First-principles data

| formula | system | theory | remark | defect contribution to the mean phonon scattering rate at 1 THz [ns⁻¹] | defect contribution to the mean phonon scattering rate at 1.5 THz [ns⁻¹] | defect contribution to the mean phonon scattering rate at 2 THz [ns⁻¹] | defect contribution to the mean phonon scattering rate at 3 THz [ns⁻¹] | defect contribution to the mean phonon scattering rate at 4 THz [ns⁻¹] | defect contribution to the mean phonon scattering rate at 6 THz [ns⁻¹] |
|---|---|---|---|---|---|---|---|---|---|
| hexagonal GaN | Fe(i), charge +1, 3 unpaired electrons, no free-carrier scattering, 1e20 defects/cm³ | r²SCAN + T-matrix and Boltzmann transport | this method missed its lab check on dopants that give free carriers; the defect's scattering is probably a little low; leaves out scattering by the defect's spin or reorientation | 0.15 | 0.92 | 3.7 | 45 | 140 | 90 |